DFT results

Calculations on MoO2* dissociation to MoO* + O* on O/Mo(110) with an initial coverage of 10.7 O atoms/nm² (1.12 nm² cell) with rev-vdW-DF2 (remark: this method puts whole depositions too far uphill; the layer rearranges into a higher form than its reference, and a lower one may exist; an adsorbed state may be short-lived; the layer has a lower arrangement that the search missed) yield a reaction energy relative to isolated adsorbed species, without coadsorbate interactions of -0.67 eV.